First-principles data

free-standing (001) slab of polar orthorhombic (Pca21) HfO2 with 6 cation layers, c as the polar axis, 1×2 supercell of area 52 Å², positive and negative faces capped with 2 OH⁻ and 2 H⁺ respectively, 1 Hf replaced by Si in the cation layer nearest the positive face / r²SCAN on r²SCAN+rVV10 geometries (remark: not checked against measurements) / Si incorporation energy with uptake of α-cristobalite SiO2 and release of monoclinic HfO2 0.161 eV per Si
a free-standing (001) film of 6 cation layers cut from polar orthorhombic (Pca21) ZrO2, polar axis c, 1×2 cell, with 2 × (OH⁻ added on the positive face and H⁺ added on the negative face), doped with 1 Si for Zr per 53 Å² cell, dopants in the outermost cation layer at the polarization's positive face / one-shot HSE06 on r²SCAN+rVV10 orbitals and geometries (remark: not checked against measurements) / Si incorporation energy with uptake of α-cristobalite SiO2 and release of monoclinic ZrO2 0.337 eV per Si